formula, space group, system, functional, calculated smallest valence-to-conduction band gap at the same k-point [eV]
SrYAuSe3, -, "film, in (010) orientation,, approximately 8 Å thick, indexed in the unit cell of the ordered structure", LDA, 1.796
RbBa2TaO5, "Immm, no. 71", -, HSE06, 4.860
InGa2AsSb2, "Imm2, no. 44", "(100) surface plane, 8.6 Å thin film", PBEsol, 0.843
perovskite YGaO3, Pnma, -, HSE03+SOC, 5.572